{"compound": "TiNiAl2(11-20) surface", "space_group": "P3m1, trigonal", "system": "slab thickness = 8.4 Å", "method": "DFT (r2SCAN)", "specific surface energy [J/m^2]": 1.48}
{"compound": "ordered Mg0.25Cd0.375Zn0.375S", "space_group": "Pm, monoclinic", "system": "neutral interstitial F atom, 32 atoms per supercell", "method": "TM", "calculated width of the largest electronic gap close to E_F [eV]": 2.003, "calculated gap between the highest occupied and lowest unoccupied levels [eV]": 0.000}
{"compound": "TiAuAl", "system": "(11-20)-oriented slab, approx. thickness 11 Å, In instead of the outermost Al", "method": "HISS", "WF [eV]": 4.59}
{"compound": "Sb2Ga2O4SeS", "space_group": "I4mm, tetragonal", "method": "hybrid DFT (HSE06)", "enthalpy of formation [eV per atom]": -1.15}